According to scalar-relativistic PBE0, an isolated neutral Re–Tl atom pair (lowest electronic state found, relative to the separate atoms) (remark: not checked against measurements) has a pair potential V(r) at r = 1 Å of 345.0 eV and a pair potential V(r) at r = 1.1 Å of 219.8 eV.
According to HSE06 on r2SCAN geometries, a Zn atom (bonded to 4 O; 1.92 Å from the defect) at an O vacancy (charge 0; the missing O was bonded to 2 In and 2 Zn; nearest metals In at 1.7 Å, Zn at 1.9 Å, Zn at 2.1 Å, In at 2.9 Å and Zn at 3.2 Å) in amorphous indium zinc oxide with an atomic In:Zn ratio of 1:5 (remark: such values missed their lab check; a learned potential made the glass; it may ionize in a larger cell) has a nuclear quadrupole coupling constant C_Q of ⁶⁷Zn of 21.8 MHz.
According to HSE06 on r2SCAN+rVV10 geometries, polar orthorhombic (Pca21) Hf0.5Zr0.5O2 with Er on 6.25% of the cation sites and compensating vacancies on 1.56% of the O sites ((111) film at +2% biaxial strain, one quasi-random Hf15Zr15Er2O63 cell, uniform polarization reversal with oxygen crossing the cation planes, through Pbcm) (remark: not checked against measurements) has an activation barrier for ferroelectric switching of 187.6 meV per formula unit.
At the r2SCAN+rVV10 level, a shorted capacitor of tetragonal (P4mm) PbZr0.5Ti0.5O3 (001) between Cr(001) electrodes (17 cation planes thick, ending in PbO, ordered alloy, bcc Cr strained to fit the film, abrupt single-domain model) (remark: not checked against measurements; a band edge is near the Fermi level in r2SCAN+rVV10, so carriers may spill into the film) shows a fraction of the bulk out-of-plane polarization retained at the center of the film of 102 %.
At the r2SCAN-D4//ωB97X-D3(BJ) level, the insertion reaction Ga(CH3)3 + SiHCl → Ga(SiHClCH3)(CH3)2 in the gas phase shows an enthalpy of reaction at 298 K of -232.3 kJ/mol.
According to r2SCAN, an O vacancy with added 2 H near the interface of amorphous SiO2 on β-Ga2O3(-201) (1.0 Å into the β-Ga2O3 from interface 1) (remark: one site in one model; the passivant doesn't stay bonded at the defect; a nearby site is lower; a lower state of another sort isn't counted; includes a wider rearrangement of the stack; its depth differs with its charge; the same calculation in HSE06 missed its lab check) has a (+4/+2) charge transition level above the VBM of β-Ga2O3 of 1.05 eV.
According to RPBE//r2SCAN+rVV10, the reaction Mg* + dmpe(g) → Mg(dmpe)* (dmpe = 1,2-bis(dimethylphosphino)ethane) at a top Mg atom (originally bonded to 5 Cl) on MgCl2(10-14) (1.56 nm² cell) (remark: not checked against measurements) has a ΔE_rxn for the ligand-uptake step of -0.61 eV.
According to LDA on r2SCAN+rVV10 geometries, a shorted capacitor of tetragonal (P42/nmc) Hf0.5Zr0.5O2 (100) between Ru(0001) electrodes (8 cation planes thick, ordered alloy, clamped to the polar phase's lattice, pseudocubic indices, fourfold axis in the plane along the polar phase's long axis, hcp Ru strained to fit the film, abrupt single-domain model) (remark: not checked against measurements; the electrode is strained by up to 5.9%) has a change in the capacitor's total energy on going from the polar film to this phase of 73 meV per formula unit and a contribution of both interfaces and the field to the energy difference from the polar capacitor of 0.16 J/m^2.
At the r2SCAN level, an O atom (bonded to 4 Zn; 3.55 Å from the defect) at an O vacancy (charge 0; the missing O was bonded to 2 Ga and 1 Zn; nearest metals Ga at 1.6 Å, Ga at 1.8 Å, Zn at 2.5 Å, Zn at 3.0 Å and Zn at 3.4 Å) in amorphous gallium zinc oxide with an atomic Ga:Zn ratio of 1:5 (remark: such values missed their lab check; a learned potential made the glass) shows a C_Q (e²qQ/h) of ¹⁷O of -1.61 MHz and an EFG tensor asymmetry of 0.80.
According to r2SCAN with half a core hole, an O atom (neighbours Ga at 1.88 Å (which has 5 O), Zn at 2.08 Å (4 O), Zn at 2.10 Å (5 O), In at 2.15 Å (5 O)) in amorphous 2:1:1 indium-gallium-zinc oxide (defect-free, quenched sample 7, 1 eV broadening, energy scale calibrated to ZnO's measured peak) (remark: such values missed their lab check; a learned potential made the glass) has a leading-edge position of the O K-edge XAS at σ_abs = 0.25 Mb of 531.84 eV, a center of mass of the O K-edge XAS spectrum between 528 and 548 eV of 539.09 eV, an O K-edge NEXAFS peak position (1st of 3) of 534.7 eV, an energy position of oxygen K-edge XANES peak 2 of 3 of 538.7 eV and an energy position of peak 3 of 3 in the O K-edge absorption spectrum of 542.8 eV.
According to B3LYP-D4/C-PCM, the intermediate in the aqueous cleavage of the Si-H bond of Si(OH)-H on an edge of a ten-atom cage cut from silicon and capped with H, as on a (100) face (a cluster model of silicon) by HF with H3O⁺ (3 further explicit waters, etchant at 1 mol/L, its parts already together, associative path; at this point: adduct) has a length of the Si–H bond to the leaving group of 1.476 Å, an interatomic distance between Si and F in the new bond of 1.761 Å and a bond angle between the newly attached and departing groups of 94 degrees.
According to RPBE at r2SCAN's lattice, Al on Si's site next to Al on Si's site in Si2N2O (Cmc21) (charge 0, C1 symmetry, local vibrational mode: the 2nd highest of 2, mainly a stretch of N-Al, in a phonon gap) (remark: its lab check passed, but had no case like this; may lie within the host's longitudinal optical band) has a harm. freq. of 803 cm^-1.
At the PBEsol level, Ta in the core of the Σ13 (431)[-111] STGB in FCC Cu (1.02 solute atoms per nm²) (remark: the same calculation in r2SCAN missed its lab check) shows a min. E_seg, E(most stable segregation site) − E(most stable site in bulk Cu) of -0.82 eV.
According to optB88-vdW//rev-vdW-DF2, cleavage of Si2H6* into SiH3SiH2* + H* on a Mo3Si(110) slab terminated by Si and pre-covered by 3.7 PF3 per nm² (1.35 nm² cell) (remark: not checked against measurements; the layer rearranges into a higher form than its reference, and a lower one may exist) has a reaction energy with each species adsorbed separately of -0.39 eV.
According to HSE06, sulfur substituted for carbon near the interface of SiO2 with the (11-20) face of 4H-SiC (2.2 Å into the 4H-SiC from interface 1) (remark: one site in one model; one charge is only metastable; this method missed its lab check) has a Fermi level above the 4H-SiC VBM at which charge states 0 and -1 have equal formation energy of 3.52 eV.
According to DD-PBE0 on HSE06 geometries, Ni on the Zr site (Ni_{Zr}) in m-zirconia (charge -2, spin 1, about C1 symmetry, nucleus: Zr with 7 O at 1.97 to 2.33 Å, 3.8 Å from the atom with the most spin) (remark: not checked against measurements) has a quadrupolar coupling constant of ⁹¹Zr of -22.2 MHz.
At the rev-vdW-DF2 level, the reaction TiCpCl3* → TiCl3* + (Cp)* on Al-terminated γ-TiAl(110) precovered with 6.6 H per nm² (1.37 nm² cell) (remark: this method missed its lab check on clean surfaces' barriers; the layer rearranges into a lower form than its reference; counts from the reactant's rearranged layer; the top may be too high, as its layer is in a higher form than the reactant's; DFT didn't follow the whole path) shows an activation energy (Ea) relative to the adsorbed reactant state of 0.98 eV.
At the r2SCAN level, Cr on the Ru site (Cr_{Ru}) in cubic ruthenium aluminide (RuAl) (Pm-3m, No. 221) shows a q_Bader(Cr) of 0.26 e, a μ(Cr) of 3.17 μB, an Ω_rel of 2.3 Å^3, a nearest Cr–Al separation of 2.66 Å and a nearest Cr–Ru separation of 2.93 Å.
According to PBE0-D3(BJ)//ωB97X-D3(BJ), the gas-phase protolysis Ti(OH)2Br2 + H2O → Ti(OH)3Br + HBr (remark: the same calculation in ωB97M-V missed its lab check on transition metals' reaction enthalpies) has an enthalpy of reaction at 298 K of 24.5 kJ/mol.
According to ωB97X-D3(BJ), the product complex of the gas-phase ligand exchange SnCl2 + Ga(CH3)3 → Sn(CH3)Cl + Ga(CH3)2Cl (singlet) has an entropy with respect to the infinitely separated reactants (298 K, 1 bar) of -170.9 J/(mol K), a d(Cl–Ga) of the additional bond between the reactants of 2.37 Å, a Cl-Ga Mayer bond order (extra bond between the reactants) of 0.52 and a Hirshfeld charge of the first reactant fragment of 0.01 e.
At the r2SCAN+rVV10 level, SiMe3Cl adsorbed on fluorinated MgO(111), with 13.1 bridging F per nm² (coverage 1.09 per nm², intact) shows a q_ads (Bader, net) of 0.02 e and an adsorption-induced vacuum level shift of -0.33 eV.
According to ωB97M-V/C-PCM//B3LYP-D4, the aqueous cleavage of the Sc-N bond of ScF2(H2O)-NHSc(OH)2(H2O) (a cluster model of ScN) by F⁻ (3 further explicit waters, etchant at 1 mol/L, a path on which the metal first binds the new group) (remark: this method missed its lab check; the metal has fewer neighbors than in many solids, so may react far more easily than its film; the metal may hold too few waters; ωB97M-V's barriers on metals are below measured ones; forms with a further bridge, which can be much lower, were left out) has a Gibbs free energy barrier at 25 °C (largest rise from the reactants or any preceding minimum) of 51.8 kJ/mol and a log10 of the pseudo-first-order Eyring rate constant per bond in s⁻¹ at 25 °C and 1 mol/L etchant of 3.7.
According to r2SCAN, BP (F-43m) with Ge on 1.56% of the B sites (6.7×10²⁰ cm⁻³) (periodic array of neutral dopants, at the undoped r2SCAN lattice, no spin-orbit coupling) (remark: the same calculation in HSE06 missed its lab check) has a m*_opt (undoped host, rigid bands, same electron concentration) of 0.376 m_0 and a bare plasma frequency ωp of the pristine host under rigid-band n-type doping to the same carrier density of 1.57 eV.
At the r2SCAN level, a Be–B defect pair (Be_{i}–B_{Ga}) in gallium nitride (GaN) (in its lowest form at each charge) (remark: not checked against measurements) shows a minimum principal component of the elastic dipole tensor for q = 0 (positive = expansive) of -5.6 eV, a middle principal value of the elastic dipole tensor Pij at q = 0 (positive = expands the crystal) of -5.6 eV and a P1 in the 0 charge state (elastic dipole principal values ordered P1 ≥ P2 ≥ P3, positive for dilatation of the crystal) of 24.7 eV.
At the r2SCAN + transition-state theory level, interstitial H in amorphous In-Mg oxide (In:Mg = 5:1) (145-atom sample no. 4) (remark: a learned potential made the glass; the activation energy is too high, to judge by measurements on In-Ga-Zn oxides) shows a log10 of the defect diffusion coefficient in cm²/s for charge state +1 at 100 °C of -13.4, a log10 of the defect diffusion coefficient in cm²/s for charge state +1 at 200 °C of -11.0, a log10 of the defect diffusion coefficient in cm²/s for charge state +1 at 300 °C of -9.4 and a log10 of the defect diffusion coefficient in cm²/s for charge state +1 at 400 °C of -8.3.
At the LAK on r2SCAN geometries level, an O atom (bonded to 3 In and 1 Zn; to 4 In without the defect; 2.90 Å from the defect) at an O vacancy holding one H (charge -1; as H on metal; the missing O was bonded to 4 In; nearest metals In at 2.0 Å, In at 2.4 Å, Zn at 2.6 Å, In at 2.8 Å and In at 2.8 Å) in amorphous 10:1:1 indium-gallium-zinc oxide (remark: such values missed their lab check; a learned potential made the glass; it may ionize in a larger cell; metals trap two of the electrons, and in HSE06 such forms are almost never as stable as charge +1; includes a lasting rearrangement of the glass) shows a C_Q (e²qQ/h) of ¹⁷O of 2.45 MHz.
At the DD-PBE0 on HSE06 geometries level, a Cu–Mg defect pair (Cu_{i}–Mg_{Al}) in α-alumina (charge +1, spin 1/2, about C1 symmetry, nucleus: Cu with 6 O at 1.94 to 2.09 Å, 1 Mg at 2.20 Å and 1 Al at 2.26 Å, part of the defect and with the most spin) (remark: transition-metal guests' couplings missed their lab check; much of the isotropic part may be the PAW potential's error; the orbital term is left out, and may be large) shows a ⁶³Cu isotropic hyperfine constant of -301 MHz.
At the PBEsol on rescaled r2SCAN geometries level, an isolated [110] wire in vacuum, 0.86 nm in diameter, of tetragonal titanium trialuminide (Al3Ti) (I4/mmm, No. 139) (D022 structure, 20 atoms per repeat, as Al15Ti5, 300 K, current along the wire) (remark: not checked against measurements) shows a conductance in the ballistic limit of 3.51 G₀, a ballistic conductance per unit area of 0.472 ×10¹⁵ S/m², a ballistic conductance per unit area relative to bulk of 0.963, a conductivity relative to bulk at the same constant relaxation time of 0.431 and a percentage of ballistic conductance carried by majority-spin electrons of 55 %.
At the RPBE on r2SCAN geometries level, vacancy-assisted Re migration in tetragonal niobium trialuminide (NbAl3) (I4/mmm, No. 139) (starting from Re on Al's site and a vacancy of Al, whose lowest pair has Re moved to Nb's site) (remark: not checked against measurements; the host rearranges differently round the pair and the lone vacancy) shows an Eb(solute–vacancy), with Eb > 0 for attraction of 0.68 eV.
At the r2SCAN level, P63mc 4H-SiC with 1.56% substitution of C by Ti (7.6×10²⁰ cm⁻³) (periodic array of neutral dopants, site beside 4 Si (quasi-cubic), at the undoped r2SCAN lattice, site symmetry m, no spin-orbit coupling) (remark: not checked against measurements) shows an avg. energy of the Ti d level in the CB (vs. VBM) of 2.84 eV, an energy above the valence band edge of the bottom of the conduction-band Ti d level of 2.66 eV, a high-energy edge of the titanium d level in the conduction band, measured from the top of the valence band of 3.36 eV, a degree of filling of the Ti d-derived band lying in the conduction band of 0.0 % and a dopant (Ti) contribution to the Ti d level within the conduction band (CB) of 49 %.
According to r2SCAN ΔSCF on r2SCAN+rVV10 geometries, a surface Si atom (bonded to 3 Ge, and to O of the adsorbate; 1.6 Å below the adsorbate-free surface's top heavy atom) beside adsorbed atomic O on bare Si0.5Ge0.5(100) in the p(2×2) buckled-dimer reconstruction (coverage 0.82 per nm²) (remark: one random arrangement of the alloy; a bond of the surface opens) has a BE(Si 2p3/2) relative to E_vac of the surface prior to adsorption (single-line experimental calibration) of 104.93 eV, a binding energy offset of the silicon 2p3/2 photoemission peak from the substrate's own peak of 0.72 eV, a Si 2p3/2 initial-state shift vs. the substrate line of 0.54 eV and a final-state relaxation term in BE(Si 2p3/2) − BE(substrate Si 2p3/2) of 0.18 eV.
At the ωB97M-V/SMD//B3LYP-D4 with no outer waters level, the aqueous conversion of [Cu(C2H2N3)(C2H3N3)(H2O)3]⁺ (square pyramidal, doublet, ligand bound by 2 ring N, protonated at ring N) to [Cu(C2H2N3)(C2H3N3)(H2O)4]⁺ (octahedral, doublet, ligand bound by 2 ring N, protonated at ring N) (balanced by liquid water; ligand, in any protonation state: 1,2,4-triazole) (remark: not checked against measurements) shows a standard Gibbs free energy change at 25 °C of 6.1 kJ/mol.